Calculated properties

1. Cu (space group Fm-3m), Ru-S pair (Ru on Cu's site and S on Cu's site), 108-site supercell, 2.30 Å apart, on lattice sites 2.53 Å apart, sharing 4 host neighbours: PBEsol on rescaled r²SCAN geometries (remark: the same calculation in r2SCAN missed its lab check on indium's pairs in Cu and Ag) binding energy (positive if they attract) 0.217 eV
2. cubic Al (space group No. 225), Mn_Al-H_i pair, 108-site supercell, pair separation 1.70 Å, 4 common host neighbors, H coordinated by 5 Al: DFT (r2SCAN) (remark: not checked against measurements; the functionals find different magnetic states; may not be converged with the k-mesh) binding energy (positive if they attract) 0.087 eV